Calculated properties

1. In7TlP8S32 (P2): HSE06+D3 ΔH_f -0.44 eV/atom
2. CoRu2Pt2Al4 (I4/mmm): DFT-r2SCAN ΔH_f -0.73 eV/atom
3. Mg3ZnSe4 (P-43m): r²SCAN+rVV10 ΔH_f -1.28 eV/atom
4. strontium lead copper sulfide (Sr3Pb4Cu2S8) (P-1): DFT-r2SCAN ΔH_f -1.20 eV/atom
5. Ho14Si3As13 (P-6m2): DFT-r2SCAN ΔH_f -1.61 eV/atom
6. AuHg2CsSi2Te6 (P2/c): r²SCAN+rVV10 ΔH_f -0.24 eV/atom
7. Ti4Nb2SnB10S2 (P-6m2): DFT-r2SCAN ΔH_f -0.98 eV/atom
8. RbAl6Si2F27 (P-6m2): DFT-r2SCAN ΔH_f -3.68 eV/atom
9. Os2W12Nb2Ta2Hf (C2/m): DFT-r2SCAN ΔH_f -0.17 eV/atom
10. zirconium tungsten carbide (Zr3WC4) (Cmmm): DFT-r2SCAN ΔH_f -0.74 eV/atom
11. Ti2MoTc2 (R-3m): DFT-r2SCAN ΔH_f -0.35 eV/atom
12. PtSe4 (P21/c): r²SCAN+D4 ΔH_f -0.20 eV/atom
13. CuN2AsF6 (P21/c): r²SCAN+rVV10 ΔH_f -1.69 eV/atom
14. Sn4Mg5CaK2Sb6O30 (P3): r²SCAN+rVV10 ΔH_f -2.12 eV/atom
15. CsBa6ScRu4O18 (P3m1): r²SCAN+rVV10 ΔH_f -2.36 eV/atom
16. K3VO4 (P213): DFT-r2SCAN ΔH_f -2.35 eV/atom